Ca2YPt9 (C2/m), Hf substituting for Ca, 1 in 6
functional: r2SCAN
substitution energy: 0.70 eV